Formula; Space group; Method; Result
Pr₂RuI₂; P3̄m1; r²SCAN+rVV10; V/N 33.9 Å³/atom
Nb₄PS₉; P3m1; r²SCAN+rVV10; "D_calc 3.12 g/cc; E_compound − E_competing phases 140 meV/atom; atomisation energy per atom 5.10 eV per atom; N(E_F) 0.33 per eV per atom"
Sr₃PbSe₄; I4/mmm; r²SCAN+rVV10; "D_calc 5.43 g/cc; E_compound − E_competing phases 2 meV/atom; atomisation energy per atom 4.43 eV per atom"
CsGaGe₄Se₁₀; I4̄; r²SCAN+rVV10; V/N 36.6 Å³/atom